MgS2 (space group Pa-3), temperature: 300, carriers: holes, doping: 19 | r2SCAN | second-best-axis μp at room temperature computed with AMSET: 23 cm2/V·s | relative contribution of polar optical phonons to hole scattering in the pure crystal at room temperature: 93 % | intrinsic hole–polar-phonon scattering rate at room temperature: 64.7 per ps | μp from AMSET at room temperature and 10¹⁹ holes/cm³: 16 cm2/V·s | AMSET-predicted p-type electrical conductivity at a carrier density of 10¹⁹ cm⁻³ and T = 300 K: 26 S/cm | peak p-type ZT at room temperature with an assumed lattice thermal conductivity: 0.74
AuKS (space group Cmcm), temperature: 300, carriers: holes, doping: 19 | r2SCAN | second-best-axis μp at room temperature computed with AMSET: 2 cm2/V·s | relative contribution of polar optical phonons to hole scattering in the pure crystal at room temperature: 99 % | μp from AMSET at room temperature and 10¹⁹ holes/cm³: 8 cm2/V·s | AMSET-predicted p-type electrical conductivity at a carrier density of 10¹⁹ cm⁻³ and T = 300 K: 12 S/cm | peak p-type ZT at room temperature with an assumed lattice thermal conductivity: 0.12 | hole deformation potential: 1.0 eV